{"compound": "an O vacancy near the interface of amorphous HfO2 on monolayer WSe2", "system": "6.3 Å into the amorphous HfO2 from interface 2, at a site bonded to 3 Hf", "method": "HSE06+D3(BJ)", "remark": "one site in one model; one charge is only metastable; the glass itself may hold the carrier; the defect moves or rebonds away from this site; not converged with the cell's size; a lower structure may be missing; this method missed its lab check", "trap level Et(+2/0) measured from EV of the WSe2 monolayer [eV]": 2.67, "transition level below conduction band of monolayer WSe2 (+2/0) [eV]": -0.92, "trap energy ET − EV for the +2/0 transition, with respect to the a-HfO2 valence band [eV]": 4.98, "conduction band minimum of amorphous HfO2 minus the (+2/0) charge transition level [eV]": 0.57}